DFT results

compound	case	theory	remark	isotropic ¹⁷⁷Hf hyperfine coupling a [MHz]	axial ¹⁷⁷Hf hyperfine coupling b (A∥ = a + 2b) [MHz]
m-hafnia	complex of substitutional Sr on the Hf site and substitutional F on the O site, charge 0, spin 1/2, on the O site with 3 Hf at a mean 2.08 Å, about C1 symmetry, nucleus: Hf with 7 O at 1.97 to 2.32 Å, 2.1 Å from the atom with the most spin	PBEsol on HSE06 geometries	this charge is never the stable one; the isotropic part lacks core polarization	-15.4	-1.07